Computed values

NbVN2 [P-6] by r2SCAN meta-GGA -> density of states within about 0.4 eV of the Fermi level 0.140 states/eV per atom
GaAlNAs [P3m1], (0001) plane strained biaxially by +2% by GGA-PBEsol -> density of states within about 0.4 eV of the Fermi level 0.099 states/eV per atom
NbS2 [I41/a] by GGA-PBEsol -> density of states within about 0.4 eV of the Fermi level 0.388 states/eV per atom
NiAuIn2 [P2/m] by GGA-PBEsol -> density of states within about 0.4 eV of the Fermi level 0.383 states/eV per atom